Ni2 O11 Se3(010) surface in Amm2; HSE06, as a correction to r²SCAN+U+rVV10; ionisation energy by HSE06 9.93 eV; electron affinity by HSE06 at the most stable face 5.65 eV
B3 Br1 H12 Na4 in P2/c; r²SCAN+rVV10; shear modulus 14 GPa; Young's modulus 36 GPa
Ag2 Ge1 S4 Tl2 in C222; DFT (r2SCAN); energy of formation -0.3 eV per atom
Ag1 Cl2 Cu1 Pt2 Sb4 Sr5 in P2/m; r²SCAN+rVV10; density 6.36 g/cm³; energy above competing phases 36 meV/atom; cohesive energy 4.19 eV/atom; states at Fermi level 0.15 per eV per atom
Zr3CS4 in R-3m; DFT (r2SCAN); shear modulus 26 GPa; Young's modulus 63 GPa
In1 O4 P1 in I4$_{1}$/amd; DD-r²SCANH with spin-orbit coupling; calculated band gap 6.9 eV [observed: In1 O4 P1 (orthorhombic, Cmcm): band gap 4.5 eV]
BeGaSiN3 in C222; hybrid DFT (HSE06); calculated least direct gap 4.73 eV
Nb18 Sb11 Te31 in P3m1; r²SCAN+rVV10; density 8.05 g/cm³; cohesive energy 4.33 eV/atom; states at Fermi level 0.111 per eV per atom
Hf2Pd4Pt9 in Cmmm; DFT (r2SCAN); volume 16 Å³ per atom
L12 ZrAl3 in Pm-3m; DFT (r2SCAN); shear modulus 75 GPa; Young's modulus 184 GPa [observed: ZrAl3 (tetragonal, I4/mmm): Young's modulus 196 GPa]
As1 Cu3 Ga2 P12 Si5 Zn1 in I$\bar{4}$; DD-r²SCANH with spin-orbit coupling; calculated band gap 1.2 eV
As2 Ga4 O9 in Pmc2$_{1}$; DFT (r2SCAN); density 5.20 g/cm³; energy above competing phases 36 meV/atom; cohesive energy 4.62 eV/atom